First-principles data

6H-SiC (P63mc), started as P63mc
functional: SevenNet-0+D3(BJ) (machine-learned potential)
energy relative to the R3m structure: 0.19 meV/atom